SiC (Imm2) | DFT-HSE06 | calculated energy gap 1.1 eV [observed: SiC (4H, P63mc): band gap 3.26 eV (300 K)]
RhNiHg2 (P4/mmm) | DFT-PBEsol | density of states within about 0.2 eV of the Fermi energy 0.318 states/eV per atom | avg. Fermi velocity vF 5.711 10⁵ m/s | GH 50.91 GPa | aggregate Young's modulus Y (VRH) 138.4 GPa | elastic stiffness constant C11 262.3 GPa | elastic stiffness constant C12 78.37 GPa
AlB2-type ZrB2 (P6/mmm, #191), +6.75% shear, axes [11-20] and [1-100] | DFT-PBEsol | frequency of the lowest Γ-point optical mode (negative values denote imaginary frequencies) 433.4 1/cm
Fe3NiCo2 (Cmmm, #65), fixed Fe3PtCo2 cell | PBEsol+DMFT | calculated energy gap 0.0 eV
CSi3 (R3m) | DFT-PBEsol | atomic volume 14 A^3/atom
YCo2Ge2 (Fmmm, #69) | DFT-r2SCAN | unit cell dimension a 5.550 Å | cell length b 5.551 Å | c-axis lattice parameter 10.08 Å | density ρ 7.533 g cm⁻³ | average nearest-neighbor distance ⟨dNN⟩ 2.463 Å | average distance from Y to its 16 nearest neighbors 3.128 Å
CoRh2Zn (P4/mmm, #123) | MACE-MPA-0 (machine-learned potential) | ΔHf -0.1 eV per atom
In2SiS (R-3m) | PET-MAD-S 1.6 (machine-learned potential) | ΔHf -0.1 eV per atom
Ca2SrCl6 (P-62m, #189) | DFT-r2SCAN (remark: doubtful) | direction-averaged hole mass mh (harmonic mean) 1.121 m_e
GeTiO4 (Cmmm, #65) | DFT-r2SCAN | atomic volume 10 A^3/atom
Fe2Pd3Cu (P4/mmm), on the lattice of Fe2Pd3Au | WC | density of states within about 0.2 eV of the Fermi energy 0.735 states/eV per atom | spin polarization around the Fermi energy -53.44 % | max. atomic spin moment ms 3.091 Bohr magnetons
antiperovskite Fe3PdN | rVV10 | ΔHf -0.1 eV per atom
Sc2CoAg (P4/mmm, #123) | DFT-r2SCAN | unit cell dimension a 3.221 Å | c-axis lattice parameter 6.855 Å | density ρ 5.992 g cm⁻³ | average nearest-neighbor distance ⟨dNN⟩ 2.795 Å | minimum first-shell coordination distance d_min of Co 2.735 Å | largest Co–ligand distance in the first coordination shell 2.735 Å
BaCaAuBi (F-43m, #216) | PET-OMAD-S (machine-learned potential) | GH 9.79 GPa | aggregate Young's modulus Y (VRH) 27.10 GPa | elastic stiffness constant C11 74.30 GPa | elastic stiffness constant C12 21.37 GPa | elastic stiffness constant C44 4.27 GPa | Poisson's ratio (Hill) 0.384
BaSrYAsO6 (F-43m) | MS-B86bl | ΔHf -2.5 eV per atom
Mg2LaPd2 (Fmmm, #69) | HSE03 | calculated energy gap 0.0 eV